Simulation summary

Na4Ge2Te5 (space group P-1, #2)
functional: G0W0 from r²SCAN (with r²SCAN's spin-orbit coupling added)
calculated G₀W₀+SOC gap difference E_g(direct) − E_g(fundamental): 0.06 eV

Bi4Ta2O11 (space group P-1)
functional: G0W0 from r²SCAN (with r²SCAN's spin-orbit coupling added)
calculated G₀W₀+SOC gap difference E_g(direct) − E_g(fundamental): 0.00 eV

Ag2Al2SeS3 (space group C2, #5)
functional: G0W0 from r²SCAN (with r²SCAN's spin-orbit coupling added)
calculated G₀W₀+SOC gap difference E_g(direct) − E_g(fundamental): 0.00 eV

SrCaLaBiO6 (space group Pc, #7)
functional: G0W0 from r²SCAN (with r²SCAN's spin-orbit coupling added)
calculated G₀W₀+SOC gap difference E_g(direct) − E_g(fundamental): 0.20 eV

hafnium tungstate (space group P213, #198)
functional: G0W0 from r²SCAN (with r²SCAN's spin-orbit coupling added)
calculated G₀W₀+SOC gap difference E_g(direct) − E_g(fundamental): 0.09 eV

HgBeTe2 (space group I-42d)
functional: G0W0 from r²SCAN (with r²SCAN's spin-orbit coupling added)
calculated G₀W₀+SOC gap difference E_g(direct) − E_g(fundamental): 0.00 eV

K3GeTe3 (space group C2/c, #15)
functional: G0W0 from r²SCAN (with r²SCAN's spin-orbit coupling added)
calculated G₀W₀+SOC gap difference E_g(direct) − E_g(fundamental): 0.01 eV

AlSiTe3 (space group P-31m, #162)
functional: G0W0 from r²SCAN (with r²SCAN's spin-orbit coupling added)
calculated G₀W₀+SOC gap difference E_g(direct) − E_g(fundamental): 0.17 eV

BaSiN2 (space group Cmce, #64)
functional: G0W0 from r²SCAN (with r²SCAN's spin-orbit coupling added)
calculated G₀W₀+SOC gap difference E_g(direct) − E_g(fundamental): 0.15 eV

Na3GeTe3 (space group P21/c, #14)
functional: G0W0 from r²SCAN (with r²SCAN's spin-orbit coupling added)
calculated G₀W₀+SOC gap difference E_g(direct) − E_g(fundamental): 0.00 eV

BaAg2GeS4 (space group I-42m, #121)
functional: G0W0 from r²SCAN (with r²SCAN's spin-orbit coupling added)
calculated G₀W₀+SOC gap difference E_g(direct) − E_g(fundamental): 0.61 eV

AgZnGaS3 (space group Cm)
functional: G0W0 from r²SCAN (with r²SCAN's spin-orbit coupling added)
calculated G₀W₀+SOC gap difference E_g(direct) − E_g(fundamental): 0.04 eV

tristrontium aluminate (space group I4/mmm, #139)
functional: G0W0 from r²SCAN (with r²SCAN's spin-orbit coupling added)
calculated G₀W₀+SOC gap difference E_g(direct) − E_g(fundamental): 0.20 eV

Ag2CdGeSe2S2 (space group C2, #5)
functional: G0W0 from r²SCAN (with r²SCAN's spin-orbit coupling added)
calculated G₀W₀+SOC gap difference E_g(direct) − E_g(fundamental): 0.00 eV

AgHg2GaS4 (space group Pmn21, #31)
functional: G0W0 from r²SCAN (with r²SCAN's spin-orbit coupling added)
calculated G₀W₀+SOC gap difference E_g(direct) − E_g(fundamental): 0.00 eV

TiSn2O6 (space group P-421m)
functional: G0W0 from r²SCAN (with r²SCAN's spin-orbit coupling added)
calculated G₀W₀+SOC gap difference E_g(direct) − E_g(fundamental): 0.00 eV

cubic barium metastannate
functional: G0W0 from r²SCAN (with r²SCAN's spin-orbit coupling added)
calculated G₀W₀+SOC gap difference E_g(direct) − E_g(fundamental): 0.41 eV

Ba4In2Te2Se5 (space group P4/mbm)
functional: G0W0 from r²SCAN (with r²SCAN's spin-orbit coupling added)
calculated G₀W₀+SOC gap difference E_g(direct) − E_g(fundamental): 0.02 eV

Sc2TiO5 (space group Cmc21, #36)
functional: G0W0 from r²SCAN
calculated G₀W₀+SOC gap difference E_g(direct) − E_g(fundamental): 0.04 eV

Cd3Te2Se (space group Cc, #9)
functional: G0W0 from r²SCAN (with r²SCAN's spin-orbit coupling added)
calculated G₀W₀+SOC gap difference E_g(direct) − E_g(fundamental): 0.00 eV

CuPt-type In0.5Ga0.5P
functional: G0W0 from r²SCAN (with r²SCAN's spin-orbit coupling added)
calculated G₀W₀+SOC gap difference E_g(direct) − E_g(fundamental): 0.00 eV

CdAlSbTe (space group R3m, #160)
functional: G0W0 from r²SCAN (with r²SCAN's spin-orbit coupling added)
calculated G₀W₀+SOC gap difference E_g(direct) − E_g(fundamental): 0.00 eV